Computed values

At the B2GP-PLYP-D3(BJ)//ωB97X-D3(BJ) level, the gas-phase bond fission of BOF₂ yielding BOF + F (remark: not checked against measurements) shows a bond dissociation energy (BDE) at 0 K of 3.07 eV.